Simulation summary

Crystal & Functional & Remark & Result \\
\hline
oxygen adatom on zirconium (0001) & PBEsol & - & distance to the nearest Zr atom (at the easiest hop's saddle) 1.99 Å; height above the clean surface's outermost atom (at the easiest hop's saddle) 1.20 Å; magnitude of its Hirshfeld spin moment (at the easiest hop's saddle) 0.00 μB \\
Cl/ZrN(100) (single adatom, bare surface) & r²SCAN+rVV10 & the program warned about an electronic state & distance to the nearest Zr atom (at its lowest site) 2.49 Å; height above the clean surface's outermost atom (at its lowest site) 2.56 Å; Bader charge (at its lowest site) -0.76 e; magnitude of its Hirshfeld spin moment (at its lowest site) 0.00 μB \\